Calculated properties

unimolecular decomposition of NHCl2(g) to NCl2(g) and H(g) / PBE0-D3(BJ)//ωB97X-D3(BJ) (remark: not checked against measurements) / bond cleavage energy at 0 K 3.18 eV
gas-phase reaction Ga(OAc)3 → Ga(OAc)2 + OAc / a collision-limit estimate on ωB97M-V//PBE0-D3(BJ) (remark: not checked against measurements) / upper-limit estimate of log10(k_∞ / s⁻¹) at T = 200 °C -29.7 / upper-limit estimate of log10(k_∞ / s⁻¹) at T = 300 °C -21.0 / upper-limit estimate of log10(k_∞ / s⁻¹) at T = 400 °C -14.9
hydroxylated (101) surface of α-cristobalite SiO2, 4.9 OH nm⁻², all single silanols, reaction O-MoOCl3* + H2O → O-MoOCl2(OH)* + HCl (co-reactant's ligand exchange; following O-H* + MoOCl4 → O-MoOCl3* + HCl; the grafted Mo is bonded to one O of the surface), 1.63 nm² cell / rev-vdW-DF2//r2SCAN+rVV10 (remark: r2SCAN+rVV10 missed its lab check on barriers) / energy barrier measured from the adsorbed state 0.54 eV / transition-state energy relative to the separated reactants -0.30 eV / reverse reaction barrier relative to the adsorbed product state 0.03 eV / overall energy barrier including desorption (largest rise from any state to a later one) 1.03 eV
amorphous In-Ga-Zn oxide (In:Ga:Zn = 1:3:2), O atom (bonded to 3 Ga and 1 Zn; 3.50 Å from the defect) at interstitial H (charge -1; as H on metal; nearest metals In at 1.8 Å, Ga at 2.7 Å, Ga at 2.7 Å, Zn at 2.8 Å and Zn at 2.9 Å) / r²SCAN (remark: not checked against measurements; a learned potential made the glass; usually not the lowest form at this charge; without the cell's charged background, about 0.2 eV higher per unit of positive charge; with the core hole its sign may differ) / initial-state O 1s core-level binding energy shift relative to the O average in the defect-free film -0.26 eV / initial-state chemical shift of the O 1s XPS binding energy from the same atom's defect-free value -0.03 eV
cyclo-C(CH2CH3)(SiCl2)CHCHCHCH_ads at the Ni/Si-terminated NiSi(111) surface / rev-vdW-DF2 / shortest Si-Ni distance (adsorbate Si, surface Ni) 2.19 angstrom / shortest Cl-Si distance (adsorbate Cl, surface Si) 2.31 angstrom / shortest C-Si distance (adsorbate C, surface Si) 1.96 angstrom / length of the longest C-C bond within the adsorbed species 1.58 angstrom / carbon–silicon bond length in the adsorbate 1.93 angstrom / maximum Si–Cl bond distance in the adsorbate 2.38 angstrom
gaseous P2, name: diphosphorus / ωB97X-D3(BJ) / Hirshfeld charge on each P atom 0.00 e
InGaZnO4 quenched into the amorphous state at 3 K ps⁻¹, O atom (bonded to 1 In and 3 Zn; 2.85 Å from the defect) at an O vacancy holding two H (charge 0; as two H on metals; the missing O was bonded to 1 In, 1 Ga and 1 Zn; nearest metals Zn at 2.1 Å, In at 2.1 Å, Zn at 2.7 Å, Ga at 3.0 Å and Ga at 3.1 Å) / r²SCAN (remark: not checked against measurements; a learned potential made the glass; with the core hole its sign may differ) / initial-state O 1s core-level binding energy shift relative to the O average in the defect-free film 0.04 eV / initial-state chemical shift of the O 1s XPS binding energy from the same atom's defect-free value 0.24 eV
reaction Co(tmeda)Cl2* + Si* → Co(tmeda)Cl* + SiCl* on Si-terminated CoSi2(111), tmeda: tetramethylethylenediamine / harmonic transition-state theory on RPBE//rev-vdW-DF2 (remark: only an estimate, as no saddle converged) / base-10 logarithm of the per-site forward rate constant in s⁻¹ at 200 °C and unit coverages 3.3 / base-10 logarithm of the per-site forward rate constant in s⁻¹ at 300 °C and unit coverages 4.6 / base-10 logarithm of the per-site forward rate constant in s⁻¹ at 400 °C and unit coverages 5.5 / log10 k_b (s⁻¹ per site, unit coverages) at 300 °C -0.4
gas-phase dissociative electron attachment e⁻ + GaHEt2 → GaEt2⁻ + H / CCSD(T)//ωB97X-D3(BJ) (remark: not checked against measurements) / thermochemical reaction threshold ΔE(0 K) 2.31 eV
unimolecular gas-phase decomposition of PH2(SH) to PH2 + SH / CCSD(T)//ωB97X-D3(BJ) (remark: not checked against measurements) / bond cleavage energy at 0 K 2.74 eV
an isolated pair of neutral F and Rb atoms, lowest electronic state found / scalar-relativistic r2SCAN / energy of the next electron configuration found above the lowest at 0.3 Å separation 0.90 eV / energy of the next electron configuration found above the lowest at 0.35 Å separation 0.05 eV / energy of the next electron configuration found above the lowest at 0.4 Å separation 0.83 eV
wurtzite ZnO with 16.7% Cd on the cation sublattice, stress-free, one quasi-random Zn40Cd8O48 cell / PBEsol (remark: the same calculation in r2SCAN+rVV10 missed its lab check; the gap is narrow, which makes responses unsure) / ion-clamped dielectric constant perpendicular to c 6.19 / ε_∞ parallel to c 6.09